{"formula": "reaction MoCp(CO)2* → MoCp(CO)* + CO* on Mo(110)", "xc": "rev-vdW-DF2", "breaking Mo-C bond distance at the TS [Å]": 2.69, "imaginary frequency of the transition state (magnitude, rigid slab) [cm⁻¹]": 114, "net adsorbate charge at the transition state from Bader analysis [e]": -1.91, "ZPE difference between transition state and initial state [eV]": -0.02}